Computed values

Q: What does DFT (PBEsol) give for the (11-1) surface plane of B2Po2O7 (C2/m)?
A: The VBM depth below vacuum is 5.70 eV.

Q: What does DFT (r2SCAN) give for CaZr4O9 (calcium zirconium oxide) (C2/m)?
A: The volume is 12.4 Å^3/atom.

Q: What does DFT (r2SCAN) give for the (2-1-11) surface plane of AgTi3Se6 (silver titanium selenide) (P-31m)?
A: The vacuum work function is 5.28 eV.

Task: estimate the DFT (r2SCAN) result for O3-NaScO2 (R-3m).
Answer: hole self-trapping energy 0.36 eV and STH level depth 1.36 eV

Task: estimate the DFT (r2SCAN) result for YThCu6Be4 (P6/mmm).
Answer: K0 120 GPa

Task: estimate the r²SCAN+U+rVV10 result for CuGeSiO5 (P21/m).
Answer: max. atomic moment 0.74 μB, magnetization 0.00 T and energy gain of the FM state over the most stable alternative spin configuration -2 meV per magnetic atom

Task: estimate the DFT (r2SCAN) result for the (001) surface of Sc4Ti3WN8 (Pmmn).
Answer: vacuum work function 2.79 eV

Q: What does DFT (r2SCAN) give for BeAl2SiN4 (Pmn2_1)?
A: The density is 3.25 g/cm³, the formation energy with respect to competing phases is 26 meV per atom and the cohesive energy (E_coh) is 5.84 eV/atom.